Mg$_3$Pb$_3$P$_2$TeO$_{14}$ (P321), silicon on the phosphorus site (Si$_\text{P}$), substituted fraction x = 1/4; TM; net spin moment of the cell 0.994 μB; largest spin moment on one atom 0.118 μB
In-Sn compound In$_3$Sn (Pm$\bar{3}$m), (111) face, 10.8-Å-thick slab; LDA (VWN) (remark: doubtful); density of states within about 0.2 eV of the Fermi level 0.552 states/eV per atom
Nb-Co-Al compound NbCo$_6$Al$_5$ (Cmmm); SevenNet-l3i5 (machine-learned potential); bulk modulus 175 GPa
hafnium zirconium carbide (Hf$_2$Zr$_2$C) (C2/m); r2SCAN; density of states within about 0.4 eV of the Fermi level 0.711 states/eV per atom; shear modulus (Hill average) 65.77 GPa; Young's modulus (Hill average) 166.8 GPa; Poisson's ratio (Hill average) 0.268; longitudinal speed of sound in a polycrystal 4.663 km/s; transverse speed of sound in a polycrystal 2.625 km/s
scandium indium nitride (Sc$_2$InN$_3$) (P4/nmm), (100) face, 6.4-Å-thick slab; PBEsol; work function 3.63 eV
Mg-Sc-Cu compound MgSc$_5$Cu$_6$ (Immm); r2SCAN; calculated band gap 0.00 eV
Cs$_3$BAs$_2$ (C2/c); HSE06; calculated smallest direct gap 2.289 eV
TiAlBr$_2$Cl$_4$ (P$\bar{1}$); PBEsol; density of states within about 0.4 eV of the Fermi level 0.439 states/eV per atom; spin polarisation near the Fermi level 92.97 %; largest spin moment on one atom 0.815 μB
Ti4VIr3 (I4/mmm), (100) surface, 6.5 Å film; PBEsol; density of states within about 0.2 eV of the Fermi level 1.004 states/eV per atom; spin polarisation near the Fermi level 1.67 %; largest spin moment on one atom 1.994 μB
La-Ga compound La$_5$Ga$_2$ (Ibam), (010) face, 15.0-Å-thick slab; PBEsol; surface energy 1.00 J/m2
PbAt2 (P63mc); mBEEF; hole mass (harmonic mean over directions) 0.535 m_e
La$_6$CSb$_2$ (Fm$\bar{3}$m); HSE06 (remark: doubtful: it includes the strain energy of another functional's geometry); formation energy -0.64 eV/atom
Cu2HfS2Se (C2/m), (001) surface, 19.9 Å film; HSE06; surface energy 0.33 J/m2
BiSF (P6$_3$mc); N12 (remark: doubtful: it includes the strain energy of another functional's geometry); formation energy -1.28 eV/atom
Hg3S2F2 (I213), O substituting for F, 25% O; PBEsol+D3; net spin moment of the cell 1 μB; largest spin moment on one atom 0.568 μB
lead mercury fluoride (Pb$_2$HgF$_6$) (Immm), (100) face, 8.2-Å-thick slab; HISS+SOC; ionization energy 7.83 eV